SiCl4 adsorbed on Si-terminated NiSi2(111) precovered with 2.6 Me-amd per nm², 1.54 nm² cell, Me-amd: N,N'-dimethylacetamidinate by optB88-vdW//rev-vdW-DF2 (remark: the same calculation in rev-vdW-DF2 missed its lab check on clean surfaces; the clean surface's cell may differ in width) -> adsorption energy penalty vs. the clean surface (positive = weaker binding) -0.11 eV
ZrN in Fm-3m, in shear on (111) along [11-2], other stresses relaxed by PBEsol (remark: past the first instability in r2SCAN) -> true shear stress at a shear strain of 28% 39.6 GPa, true shear stress at a shear strain of 31.5% 41.4 GPa, true shear stress at a shear strain of 35% 42.9 GPa, true shear stress at a shear strain of 38.5% 43.6 GPa, true shear stress at a shear strain of 42% 44.0 GPa, true shear stress at a shear strain of 45.5% 44.2 GPa